First-principles data

[RPBE//rev-vdW-DF2] reaction Ru(C2H5)Cp(CO)* → Ru(C2H5)(Cp)* + CO* on Ru(10-15) (remark: this method puts whole depositions too far uphill): reaction energy (each species adsorbed separately) = 0.01 eV
[rev-vdW-DF2] interstitial carbon just below the Ni/Si-terminated (111) surface of NiSi, axes b < a < c, 1.3 C atoms/nm², most stable site up to 2.15 Å deep (remark: a host atom moved far off its site): vibrational frequency of C in the fixed host (lowest of three modes) = 228 cm⁻¹, vibrational frequency of C in the fixed host (middle of three modes) = 454 cm⁻¹, vibrational frequency of C in the fixed host (highest of three modes) = 624 cm⁻¹